Task: estimate the r²SCAN result for one Br atom captured by the Ti monovacancy in TiAlN2 (space group I41/amd) (Br next to 6 N and 3 Ti and 1 Al, one Al atom moved from its own site to a site of Ti) (remark: not checked against measurements; the small cell strains the interstitial, raising its energy; the lone vacancy reconstructs, with one Al atom moved from its own site to a site of Ti).
Answer: binding energy of interstitial Br to the vacancy (positive if they attract, without zero-point energy) 2.18 eV and binding energy of interstitial Br to the vacancy (positive if they attract, with zero-point energy) 2.18 eV